Task: estimate the DFT-PBEsol result for Ca3NF3 in Pm-3m, cubic.
Answer: effective mass of electrons 0.47 mₑ

Q: What does rev-vdW-DF2 give for NbWSe4 in Cm, monoclinic?
A: The E_form is -0.71 eV/atom.

Q: What does DFT (r2SCAN) give for Sn3GeO8 in Cmmm, orthorhombic?
A: The Voigt–Reuss–Hill shear modulus is 109.2 GPa, the E_Hill is 282.2 GPa, the Poisson's ratio (Voigt–Reuss–Hill average) is 0.292, the polycrystalline longitudinal sound velocity is 7.409 km/s and the isotropic aggregate VS is 4.016 km/s.

Q: What does PET-OMAD-S+D3(BJ) (machine-learned potential) give for HfZr3O8 in Amm2, orthorhombic (+0.75% biaxial strain parallel to (001))?
A: The mean atomic volume is 10.9 A^3/atom.

Task: estimate the PET-OMat-S (machine-learned potential) result for Mg3ZnO4 in C2/m, monoclinic.
Answer: lowest optical phonon frequency at Γ (imaginary shown as negative) 144.7 cm^-1

Q: What does DFT-PBE give for TaNb2C3 in Immm, orthorhombic?
A: The mean atomic volume is 11.3 A^3/atom.

Task: estimate the DFT (r2SCAN) result for Ga2In2AsSb3 in Pm, monoclinic.
Answer: mean atomic volume 30.4 A^3/atom

Task: estimate the DFT (r2SCAN) result for Nb3VO8 in Cmmm, orthorhombic.
Answer: average DOS within approximately ±0.4 eV of the Fermi level 0.285 states/eV per atom, spin polarisation of the electronic states near the Fermi level 61.26 % and largest local magnetic moment (spin contribution) 2.196 Bohr magnetons

Q: What does DFT-PBEsol give for NbWMo in P3m1, trigonal (-1% biaxial strain parallel to (0001))?
A: The ε⊥ (normal to the (0001) plane) is 1.107 %.

Task: estimate the DFT-PBE result for CaGaAl2As in P3m1 (-3% uniaxial strain along [0001]).
Answer: a 4.260 Å, cell parameter along the c axis 7.023 Å, ρ_calc 3.591 g cm⁻³, average nearest-neighbor distance 2.645 Å, minimum distance from Ca to its nearest neighbors 2.994 Å and largest Ca–ligand distance in the first coordination shell 3.074 Å

Q: What does DFT-PBEsol give for Zn4SeTe3 in Pm, monoclinic?
A: The effective mass of electrons is 0.10 mₑ.

Q: What does DFT-PBE give for Er4Ni2C5 in Pmm2, orthorhombic (remark: 4f levels left out)?
A: The calculated Eg sampled on the k-grid (possibly larger than the full-zone gap, set to 0 when less than 0.1 eV) is 0.00 eV.